Task: estimate the r2SCAN+rVV10 and HSE06 result for Cs2CuCl4 in Pnma.
Answer: εs 6.2

Q: What does r2SCAN meta-GGA give for zircon-type TmPO₄?
A: The εs is 8.5.

Task: estimate the r2SCAN and r2SCAN+rVV10 result for the calcium magnesium selenide Ca₅MgSe₆ in No. 12.
Answer: εs 12.4

Task: estimate the r2SCAN meta-GGA result for Mo₂ScO₇F in No. 13.
Answer: εs 15.4

Task: estimate the r2SCAN and HSE06 result for the copper tungsten oxide Cu₂WO₅ in No. 12.
Answer: εs 8.1

Q: What does r2SCAN+rVV10 and HSE06 give for C₆H₈N₂NiO₄S in No. 63?
A: The εs is 4.9.

Q: What does r2SCAN and r2SCAN+rVV10 give for RbPbPS4 in P212121?
A: The εs is 16.8.

Task: estimate the r2SCAN meta-GGA result for ordered Ba₁.₅Sr₀.₅CaWO₆ in No. 1.
Answer: εs 25.3

Q: What does r2SCAN+rVV10 and HSE06 give for C3H10Mn2N2Se2 in Cmc21?
A: The εs is 4.8.

Task: estimate the r2SCAN meta-GGA result for K2GeF6 in P63mc.
Answer: εs 5.9

Task: estimate the r2SCAN and r2SCAN+rVV10 result for LiSO₃F in No. 12.
Answer: εs 4.0

Task: estimate the PBEsol+U result for perovskite RuYO₃.
Answer: εs 16.5

Q: What does r2SCAN meta-GGA give for SiO2 in Cmc21?
A: The εs is 3.4.
In experiments on SiO2 (amorphous), the static permittivity is 3.9 (298 K).

Q: What does r2SCAN and r2SCAN+rVV10 give for ordered MgTe₀.₇₅Se₀.₂₅ in No. 160?
A: The εs is 7.2.

Q: What does r2SCAN+U and HSE06 give for LiLa2MoO6 in P21/c?
A: The εs is 28.4.

Task: estimate the r2SCAN meta-GGA result for monoclinic WO₃ in No. 14.
Answer: εs 86.7
As measured, it has a static permittivity of 300.

Task: estimate the r2SCAN and HSE06 result for the copper magnesium chromium sulfide Cu₂MgCr₄S₈ in No. 166.
Answer: εs 13.0

Q: What does r2SCAN meta-GGA give for Ba₂GeO₄ in No. 14?
A: The εs is 16.6.

Task: estimate the r2SCAN meta-GGA result for the strontium calcium zinc fluoride SrCa₂ZnF₈ in No. 10.
Answer: εs 10.7

Task: estimate the r2SCAN and PBEsol+U result for the barium neodymium manganese sulfide BaNd₂MnS₅ in No. 140.
Answer: εs 21.8

Q: What does r2SCAN and r2SCAN+rVV10 give for BTe in No. 166?
A: The εs is 8.9.

Task: estimate the r2SCAN meta-GGA result for the strontium hafnium fluoride SrHfF₆ in No. 14.
Answer: εs 7.2

Task: estimate the r2SCAN meta-GGA result for the sodium nickel hydride Na₃NiH₅ in No. 63.
Answer: εs 11.5

Task: estimate the r2SCAN and r2SCAN+rVV10 result for the zinc gallium aluminum telluride ZnGaAlTe₄ in No. 82.
Answer: εs 10.7